rev-vdW-DF2 gives the surface reaction HCl(ads) → Cl(ads) + H(ads) on Ir(111) (remark: this method missed its lab check) an activation barrier from the adsorbed reactant of 0.02 eV and an energy of the transition state relative to the gas-phase reactant of -0.26 eV.

harmonic transition-state theory on r2SCAN+rVV10//rev-vdW-DF2 predicts that the reaction Mo(NH2)F4* + H* → Mo(NH2)F3* + HF* on Mo/N-terminated β-Mo2N(001) (remark: the same calculation in rev-vdW-DF2 missed its lab check on barriers; may include the slab's own magnetism; the barrier may be too low, as DFT didn't follow the whole path) has a log10 of the forward rate constant in s⁻¹ (200 °C, per site at unit coverages) of -10.1, a log10 of the forward rate constant in s⁻¹ (300 °C, per site at unit coverages) of -5.9, a log10 of the forward rate constant in s⁻¹ (400 °C, per site at unit coverages) of -2.9 and a log10 of the backward rate constant in s⁻¹ (300 °C, per site at unit coverages) of 4.9.

B3LYP-D4/C-PCM gives the aqueous cleavage of the Si-N bond of Si(OH)3-N(SiH3)2 (a cluster model of silicon nitride) by H3PO4 with H3O⁺ (3 further explicit waters, etchant at 1 mol/L, its parts already together, associative path) (remark: this method missed its lab check; ωB97M-V's Si-N barriers are far below those from measured etch rates) a Gibbs energy rise at 25 °C (between the two points that set ωB97M-V's barrier) of 46.7 kJ/mol.

B3LYP-D4/C-PCM gives the first transition state of B-O bond breaking in the wet etching of B₂O₃ by aqueous OH⁻ (cluster model B(OH)₂-OB(OH)₂) (3 further explicit waters, etchant at 1 mol/L, associative path; at this point: B-O forms and H transfer) a B-O distance (bond to the leaving group) of 1.411 Å, a magnitude of the imaginary frequency of 254 cm-1, a B-O distance (forming bond) of 1.937 Å and an angle between the forming bond and the bond to the leaving group of 100 degrees.

HSE06 on r2SCAN geometries predicts that an O atom (bonded to 1 In and 2 Zn at 1.87 to 2.03 Å) in amorphous In-Ga-Zn oxide (In:Ga:Zn = 4:2:3) (defect-free, quenched sample 3) (remark: such values missed their lab check; a learned potential made the glass; the sign means little, as η is near 1) has a quadrupole coupling C_Q of ¹⁷O of 5.64 MHz.

DFT-PBEsol gives the band of the antisymmetric N-H stretch of weakly hydrogen-bonded NH2 bonded to Si (4 modes per cell) at the reacting site before the step N-MoF5* + NH3 → N-MoF4(NH2)* + HF (earlier: MoF6 binds at N-H and loses F as HF; one surface proton had also moved) on β-Si₃N₄(0001) with 6.0 NH₂/nm² and 6.0 NH/nm² (slab model with a cell area of 1.5 nm²) a mean length of the stretching bonds of 1.021 Å.

r2SCAN with a full core hole predicts that the O atom (of those within 4 Å) whose 1s level changes most at an O vacancy (charge 0) in non-crystalline In-Zn oxide of metal composition In:Zn = 1:1 (remark: such values missed their lab check; a learned potential made the glass; some sites may ionize in a larger cell; some sites aren't minima in HSE06; some sites include a lasting rearrangement of the glass) has a centroid of the O K-edge absorption (over 528 to 548 eV, with 1 eV broadening, calibrated to ZnO's measured peak, mean over 15 sites) of 538.35 eV, a centroid of the O K-edge absorption (over 528 to 548 eV, with 1 eV broadening, calibrated to ZnO's measured peak, lowest of 15 sites) of 537.92 eV, a centroid of the O K-edge absorption (over 528 to 548 eV, with 1 eV broadening, calibrated to ZnO's measured peak, highest of 15 sites) of 538.79 eV, a scatter (1σ) of the centroid of the O K-edge absorption (over 15 sites) of 0.22 eV, a centroid of the O K-edge absorption (over 528 to 548 eV, with 1 eV broadening, calibrated to ZnO's measured peak, mean over the 5 sites where it's bonded to 2 In and 2 Zn) of 538.36 eV and a centroid of the O K-edge absorption (over 528 to 548 eV, with 1 eV broadening, calibrated to ZnO's measured peak, mean over the 5 sites where it's bonded to 1 In and 3 Zn) of 538.46 eV.

HISS predicts that a Ga dangling bond (backed by two As and one O) with Si in place of the Ga near the interface of Al2O3 on cation-terminated In0.5Ga0.5As(001) (d = 0.4 Å into In₀.₅Ga₀.₅As, measured from interface 1 (Al₂O₃ on the upper, cation-terminated (001) face of In₀.₅Ga₀.₅As)) (remark: one site in one model; shallow levels aren't counted; the defect moves or rebonds away from this site) has a stable charge with the Fermi level at the VBM of In0.5Ga0.5As of 2 e and a stable charge with the Fermi level at the CBM of In0.5Ga0.5As of 0.00 e.

HSE06 on r2SCAN+rVV10 geometries predicts that Pbca-phase HfO₂:W (W on 6.25% of cation sites) with compensating cation vacancies on 3.12% of cation sites (fully relaxed Hf₂₉W₂O₆₄ supercell, one special quasi-random structure) (remark: not checked against measurements) has an energy relative to the polar Pca21 phase of -5.3 meV per formula unit.

DFT-r2SCAN gives an In atom (with a share of the trapped electrons; neighbours O at 2.08, 2.10 and 2.10 Å; nearest metal In at 2.83 Å; 3.16 Å from the defect) at an O vacancy holding one H (charge -1; as H on metal; the missing O was bonded to 2 In and 1 Ga; nearest metals Ga at 1.7 Å, In at 2.3 Å, In at 2.4 Å, Ga at 3.1 Å and In at 3.2 Å) in non-crystalline In-Ga oxide of metal composition In:Ga = 1:1 (remark: such values missed their lab check, which had only other elements; a learned potential made the glass; metals trap two of the electrons, and in HSE06 such forms are almost never as stable as charge +1) a quadrupole coupling C_Q of ¹¹⁵In of 324 MHz and a field-gradient asymmetry η of 0.27.

DFT-r2SCAN predicts that Al-site Cl at the [1$\bar{1}$0] symmetric tilt Σ3 (111) grain boundary in CsCl-type NiAl (0.57 nm² per solute atom) (remark: not checked against measurements) has a Rice-Wang change in the work of separation per solute atom (negative if embrittling) (solute at its most stable site on either fracture surface) of -4.42 eV, a change in the work of separation per area (solute at its most stable site on either fracture surface) of -1.25 J/m² and a free-surface segregation energy from a substitutional site in bulk NiAl (negative if bound) (solute at its most stable site on either fracture surface) of -5.43 eV.

B2GP-PLYP-D3(BJ)//ωB97X-D3(BJ) gives electron-impact ion-pair formation from gas-phase AlCl₂(OH₂) giving AlCl(OH₂)⁺ and Cl⁻ (remark: not checked against measurements) a thermochemical threshold energy at 0 K of 7.47 eV.

r2SCAN+rVV10 predicts that Sc-substituted polar orthorhombic ZrO₂ with Sc on 6.25% of cation sites and 1.56% of the O sites vacant to compensate it (biaxially strained (+3%) (111) film, single Zr₃₀Sc₂O₆₃ SQS, coherent polarization reversal through the tetragonal structure) (remark: this method missed its lab check; the polar phase is strongly distorted; probably an upper bound; the tetragonal structure is distorted; real films switch at far lower fields) has an intrinsic coercive field from the path's steepest slope (forward) of 9.7 MV/cm and an intrinsic coercive field from the path's steepest slope (backward) of 6.1 MV/cm.

ωB97M-V//ωB97X-D3(BJ) predicts that the gas-phase dissociation Zn(acac)⁺ → Zn⁺ + acac (acac: acetylacetonato) (remark: not checked against measurements) has a dissociation energy at 0 K of 4.29 eV.

DFT-PBEsol gives LaCu₂ (space group No. 191) (remark: not checked against measurements) a product ρλ of resistivity and mean free path (constant mean free path, along a) of 9.58 ×10⁻¹⁶ Ω m², a product ρλ of resistivity and mean free path (constant mean free path, along c) of 15.6 ×10⁻¹⁶ Ω m² and a product ρλ of resistivity and mean free path (constant mean free path, averaged over directions) of 11.0 ×10⁻¹⁶ Ω m².

ωB97M-V//ωB97X-D3(BJ) gives gaseous MoH5⁻ (anion of: molybdenum pentahydride) a ground-state spin multiplicity of 3.